Computed values

* surface reaction CH2C(CH2)CH2O(ads) + O(ads) → CH2C(CH2)CHO(ads) + OH(ads) on Ru(0001): harmonic transition-state theory on r2SCAN+rVV10//rev-vdW-DF2 (remark: the same calculation in rev-vdW-DF2 missed its lab check on barriers) common logarithm of the rate constant of the forward reaction in s⁻¹ per site, at 200 °C and unit coverages -3.9, common logarithm of the rate constant of the forward reaction in s⁻¹ per site, at 300 °C and unit coverages -0.9, common logarithm of the rate constant of the forward reaction in s⁻¹ per site, at 400 °C and unit coverages 1.2, log10 of the backward rate constant in site⁻¹ s⁻¹ at 300 °C and unit coverages 2.5